crystal & symmetry & system & theory & remark & result \\
\hline
Sc$_{6}$N$_{3}$S$_{2}$O & C2/m & - & MACE-MPA-0 (machine-learned potential) & - & transverse speed of sound in a polycrystal 4.878 km/s; elastic Debye temperature 679.8 K \\
3R-copper indium oxide & - & -0.5% uniaxial strain along [0001] & DFT (r2SCAN) & - & lowest optical phonon at the zone centre (negative if imaginary) 122.1 cm⁻¹; mean lattice thermal conductivity at 300 K 30.55 W/(m K); lattice thermal conductivity across the c axis at 300 K 26.27 W/(m K); lattice thermal conductivity along the c axis at 300 K 39.10 W/(m K); mean lattice thermal conductivity at 300 K with a single isotope of each element 31.28 W/(m K) \\
MgCd5S2Te4 & P3m1 & at 6 GPa & DFT (PBEsol) & without LO-TO splitting & highest zone-center phonon frequency 407 cm⁻¹ \\
RuAuZn$_{2}$ intermetallic & P4/mmm & - & DFT (LDA) & without LO-TO splitting & highest zone-center phonon frequency 247 cm⁻¹ \\
SnHf$_{2}$Se$_{4}$Te$_{2}$ & P3m1 & - & r2SCAN+D3(BJ) & - & density of states within about 0.2 eV of the Fermi level 0.142 states/eV per atom \\
Nb3W5 & Im-3m & - & OFR2 & - & density of states within about 0.2 eV of the Fermi level 0.450 states/eV per atom \\
SnHgLi$_{2}$SeTe$_{3}$ & Cm & - & MACE-MPA-0 (machine-learned potential) & - & volume 32.0 Å³ per atom \\
Zn$_{2}$SSe & P-4m2 & - & Stillinger-Weber (force field) & - & lowest optical phonon at the zone centre (negative if imaginary) 68.85 cm⁻¹ \\
magnesium mercury telluride (MgHg$_{2}$Te$_{3}$) & I-4m2 & on the lattice of CdHg2Te3 & DFT (r2SCAN) & - & mean distance to the nearest neighbour 2.834 Å; mean distance from the Mg site to its 4 nearest neighbours 2.813 Å \\
Co$_{3}$Fe$_{6}$SiGe$_{2}$ & C2/m & - & PET-OMat-S (machine-learned potential) & - & volume 11.6 Å³ per atom \\
Ag2NaTa3O9 & P-3m1 & - & r2SCAN+D3(BJ)-ATM & without LO-TO splitting & highest zone-center phonon frequency 955 cm⁻¹ \\
Na2ScSbTe4 & P2/m & - & DFT (r2SCAN) & - & density 4.927 g/cm³; mean distance to the nearest neighbour 3.047 Å; lattice constant a 7.547 Å; lattice constant b 4.319 Å; lattice constant c 7.876 Å; β of the conventional cell 108.3 ° \\